{"formula": "a-InGaO (In:Ga = 1:1)", "case": "Ga atom (with a share of the trapped electrons; neighbours O at 1.87, 1.95 and 1.96 Å; nearest metal In at 3.06 Å; 1.57 Å from the defect) at an O vacancy (charge 0; the missing O was bonded to 3 In and 1 Ga; nearest metals Ga at 1.6 Å, In at 2.1 Å, In at 2.3 Å, In at 2.6 Å and In at 3.2 Å)", "xc": "HSE06 on r2SCAN geometries", "remark": "such values missed their lab check; a learned potential made the glass; the sign means little, as η is near 1", "⁷¹Ga quadrupole coupling constant (C_Q) [MHz]": 11.0, "asymmetry η_Q of the quadrupole coupling tensor": 0.98}
{"formula": "a-InGaO (In:Ga = 1:2)", "case": "Ga atom (bonded to 5 O; 3.96 Å from the defect) at interstitial H (charge -1; as a hydroxyl; nearest metals Ga at 2.5 Å, In at 2.7 Å, Ga at 2.8 Å, Ga at 3.0 Å and In at 3.1 Å)", "xc": "LAK on r2SCAN geometries", "remark": "such values missed their lab check; a learned potential made the glass; metals trap two of the electrons, and in HSE06 such forms are almost never as stable as charge +1", "⁷¹Ga quadrupole coupling constant (C_Q) [MHz]": -33.0}
{"formula": "amorphous Ga2O3", "case": "Ga atom (bonded to 5 O; 3.99 Å from the defect) at an O vacancy (charge 0; the missing O was bonded to 3 Ga; nearest metals Ga at 1.6 Å, Ga at 1.8 Å, Ga at 2.1 Å, Ga at 3.1 Å and Ga at 3.3 Å)", "xc": "LAK on r2SCAN geometries", "remark": "such values missed their lab check; a learned potential made the glass", "⁷¹Ga quadrupole coupling constant (C_Q) [MHz]": 29.3}
{"formula": "a-InGaO (In:Ga = 1:5)", "case": "Ga atom (neighbours O at 1.85, 1.85 and 1.85 Å; H at 1.59 Å; nearest metal Ga at 2.96 Å; 1.59 Å from the defect) at interstitial H (charge -1; as H on metal; nearest metals Ga at 1.6 Å, In at 2.3 Å, Ga at 3.0 Å, In at 3.1 Å and Ga at 3.2 Å)", "xc": "HSE06 on r2SCAN geometries", "remark": "such values missed their lab check; a learned potential made the glass; usually not the lowest form at this charge", "⁷¹Ga quadrupole coupling constant (C_Q) [MHz]": -7.5, "asymmetry η_Q of the quadrupole coupling tensor": 0.73}